Ni3TeO6-type ScSbMn$_{2}$O$_{6}$ by PBEsol (remark: not the ground state) → formation energy -1.94 eV per atom
In$_{2}$Sc$_{3}$P$_{3}$N$_{2}$ [#12] by PBEsol → formation energy -0.80 eV per atom